First-principles data

Formula	System	Functional	Theoretical energy gap [eV]
α-HoSF(100)	5.6 Å thick layer	PBEsol	0.00